Computed values

RPBE on rescaled r2SCAN geometries run on PtSi (Pnma), free-standing 0.84 nm thick (100) film, 12 atomic layers, both faces Si-terminated and cut 0.96 Å above the next Pt layer finished: Fermi-level DOS per atom = 0.267 states/(eV atom)